Simulation summary

HSE06 hybrid DFT gives SrZr(BO3)2 (R-3) a calculated band gap E_g of 6.53 eV. Boltzmann equation in r2SCAN, with Li's mass set to 1 gives LiCaN (Pnma, No. 62) (temperature: 300, mass of: Li, mass: 1.0) a wave-like tunneling fraction of the lattice thermal conductivity at room temperature from the Boltzmann transport equation in r2SCAN with the mass of one element altered of 1.66 %, a four-phonon scattering fraction for heat-carrying modes at room temperature from the Boltzmann transport equation with r2SCAN and an altered atomic mass for one element of 3.7 %, a Λ_50 at room temperature (phonon BTE, r2SCAN, mass of one element changed) of 38.5 nm, a r2SCAN phonon thermal conductivity in the a direction at room temperature from Boltzmann transport theory with one element's mass artificially altered of 10.95 W/mK, a κ_L along b at room temperature (r2SCAN, phonon BTE, modified mass for one element) of 16.35 W/mK and a κ_L along c at room temperature (r2SCAN BTE, mass of one atomic species changed) of 9.61 W/mK. DFT (PBEsol) predicts that the (110) face of B2 RhBe has a surface energy of 2.61 J m-2. r2SCAN meta-GGA gives Li3CaGa2 (C2/m, No. 12) a r2SCAN electron-phonon resistivity at room temperature in the lowest-resistivity direction, including any SOC correction of 23.67 micro-ohm cm. r2SCAN+rVV10 gives GaSn2Sb (I-42d) a formation energy from the elements of -0.02 eV per atom. r2SCAN+rVV10 predicts that graţianite (Bi2MnS4) has a modulus of rigidity (G) of 20 GPa and an elastic modulus (E) of 51 GPa. r2SCAN+rVV10 gives SrHfO3 (Pnma, No. 62) a volume per atom of 13.5 Å³ per atom. r2SCAN meta-GGA predicts that LaNi4Au8 (I4/mmm, No. 139) has a volumetric mass density of 14.98 g/cc, a formation energy with respect to competing phases of 42 meV per atom, a cohesion energy of 4.06 eV per atom and an electronic DOS g(E_F) of 0.49 per eV per atom. r2SCAN meta-GGA gives HfZr2O (Pnna) a formation energy from the elements of -1.48 eV per atom. r2SCAN meta-GGA gives LaAlGe (I41md) a volumetric mass density of 5.60 g/cc, a formation energy with respect to competing phases of -64 meV per atom and an electronic DOS g(E_F) of 0.12 per eV per atom. HSE06+D3 gives MgSeO3 (Pnma) a volume per atom of 11.0 Å³ per atom. r2SCAN meta-GGA gives SrRh2O4 (Pnma, No. 62) a bulk elastic modulus of 191 GPa. r2SCAN meta-GGA gives the (411) face of Ti4Ga5 (I4/mmm, No. 139) a workfunction of 4.29 eV. optB86b-vdW gives Cs2Te (Pnma, No. 62) a magnetic moment of 0.00 Bohr magnetons per atom. HSE06 hybrid DFT predicts that AgMgGaSe3 (C222, No. 21) has a calculated E_g (direct) of 1.65 eV. r2SCAN+rVV10 predicts that the (110) surface of Hf2Si (I4/mcm) has a surface energy of 2.91 J m-2. r2SCANh gives CuTi2O2(PO4)2 (P21/c, No. 14) a volume per atom of 11.7 Å³ per atom. r2SCAN meta-GGA gives Y5N4 (P-3m1) (remark: the magnetic order is undecided) a magnetic moment of 0.07 Bohr magnetons per atom. r2SCAN with the coupling to phonons predicts that Ti10Ge3As3 (P-62m, No. 189) has an electronic heat capacity coefficient calculated with r2SCAN, after any correction for spin-orbit interaction of 30.55 mJ/(mol K²). r2SCAN meta-GGA gives RaSiO3 (R-3m, No. 166) a volumetric mass density of 7.99 g/cc, a formation energy with respect to competing phases of 309 meV per atom and a cohesion energy of 5.79 eV per atom. r2SCAN meta-GGA gives Ta5Ga2C3 (R-3m, No. 166) a r²SCAN fraction of the positive part of CTE(300 K) compensated by modes with γ_i < 0 of 0.00 % and an α_V/3 at room temperature (r2SCAN, full QHA) of 7.1 ×10⁻⁶ K⁻¹. r2SCAN+rVV10, from the elastic constants predicts that Sr2TeBr2 (P-3m1, No. 164) has a longitudinal elastic wave velocity of the polycrystalline aggregate of 3.19 km/s, a v_t (polycrystal) of 1.63 km/s and a Debye temperature θ_D calculated from elastic constants of 162 K. r2SCAN meta-GGA gives Ca2Pd6Be (Fm-3m) a volume per atom of 16.4 Å³ per atom. Boltzmann equation in r2SCAN gives LiTaTeO6 (P-31c) (temperature: 300) an average κ_L (r2SCAN, 300 K) of 12.7 W/mK, a lattice thermal conductivity along the least conductive direction at room temperature (BTE, r2SCAN) of 10.30 W/mK, a κ_L,max/κ_L,min at room temperature (r2SCAN, BTE) of 1.69, an average phonon broadening relative to mode frequency at room temperature from the BTE with the r2SCAN functional of 1.55 % and an off-diagonal share of the lattice thermal conductivity at room temperature from r2SCAN Boltzmann transport of 3.35 %. r2SCAN+rVV10 predicts that CuZn2AlS4 (I-42m, No. 121) has a maximum acousto-optic figure of merit M_2 for longitudinal waves of 1.69 10⁻¹⁵ s³/kg, a largest Brillouin scattering figure of merit n⁷p²/ρv of 140.7 10⁻⁹ m² s/kg, an orientation-averaged dn/dp of 1.55 10⁻³ per GPa and a max. stress optical coefficient (SOC) of 20.58 per TPa. r2SCAN, intrinsic part, bands filled at 300 K predicts that Bi4As3S (Pm, No. 6) has a r²SCAN intrinsic SHC for a spin current polarized along its flow direction of 312 ħ/e S/cm and a σ_SH (r2SCAN) of 262 ħ/e S/cm. r2SCAN meta-GGA predicts that GeO2 (I-43m, No. 217) (remark: without LO-TO splitting) has a top zone-centre optical mode of 955 cm⁻¹. When GeO2 (rutile, P42/mnm) is measured, the highest zone-centre phonon is 870 cm⁻¹ (B2g Raman). r2SCAN meta-GGA gives Er3CSe2 (P-3m1, No. 164) a bulk elastic modulus of 100 GPa. strained cells' levels (r2SCAN, without spin-orbit coupling) gives stannite-type Cu2CdSiTe4 a hole deformation potential Ξ_h of 2.1 eV. r2SCAN meta-GGA predicts that Lu3S4 (I4/mmm, No. 139) has a volume per atom of 21.8 Å³ per atom. r2SCAN meta-GGA gives TbFe6Sn6 (Cmcm, No. 63) (remark: 4f moments left out; the magnetic order is undecided) a magnetic moment of 0.00 Bohr magnetons per atom. Boltzmann equation in r2SCAN predicts that CaSeO3 (P21/c) has an off-diagonal share of the lattice thermal conductivity at room temperature from r2SCAN Boltzmann transport of 13.06 %, a κ_L,max/κ_L,min at room temperature (r2SCAN, BTE) of 1.59, a minimum over directions of the r2SCAN lattice thermal conductivity (LTC) at room temperature of 2.13 W/mK, an average phonon broadening relative to mode frequency at room temperature from the BTE with the r2SCAN functional of 2.63 % and an average lattice thermal conductivity at room temperature from the Boltzmann transport equation with r2SCAN of 2.92 W/mK.